First-principles data

- V₆MnFe (P4/mmm, #123): DFT-r2SCAN ΔE_f -0.07 eV atom⁻¹
- BaMgAg4Zn2 (R-3m): DFT-r2SCAN electric field gradient V_zz at Ba -10.2 ×10²¹ V/m², η of the EFG at Ba 0.00, modulus of the barium nuclear quadrupole coupling e²Qq/h 57.9 MHz, frequency of the uppermost Ba NQR line 29.0 MHz, electric field gradient V_zz at Mg 0.05 ×10²¹ V/m², η of the EFG at Mg 0.00